Formula, Symmetry, Functional, Result
tetragonal Ba2MgS2I2, No. 139, SevenNet-0 (machine-learned potential), shear modulus (Hill average) 12.70 GPa; Young's modulus (Hill average) 33.11 GPa; elastic constant C11 53.65 GPa; elastic constant C12 30.15 GPa; elastic constant C13 15.78 GPa; elastic constant C33 34.92 GPa
trigonal Mg4CdZnO6, No. 164, DFT (PBEsol), volume 10.0 Å³/atom